At the r2SCAN level, NiMnZr (space group No. 74) shows an average volume of zirconium atoms by Bader partitioning of 15.2 Å^3, an average volume of manganese atoms by Bader partitioning of 14.6 Å^3 and an average volume of nickel atoms by Bader partitioning of 15.9 Å^3.
At the r2SCAN level, HgAg₅SbO₆ (space group No. 163) shows a first-neighbor distance r(Sb–O) of 2.01 Å, a first-neighbor distance r(Ag–O) of 2.11 Å and a first-neighbor distance r(Hg–O) of 2.39 Å.